Q³ α-cristobalite SiO$_{2}$(101) surface (4.9 SiOH nm⁻²), band of the Si-O stretch of O bonded to Hf and Si (mixed with the Hf-O stretch of O bonded to Hf and Si; one mode per cell) at the reacting site after the step O-HfBr3* + H2S → O-HfBr2(SH)* + HBr (earlier: HfBr4 binds at O-H and loses Br as HBr), simulation cell of 1.6 nm²
functional: HSE06-D3(BJ)
remark: the product may have lower forms
mean length of the stretching bonds: 1.615 Å